Calculated properties

DFT-r2SCAN predicts that ZrScGe4 (Amm2, #38) has an ε2^inter(3 eV) of 19 and an ε2^inter(5 eV) of 13.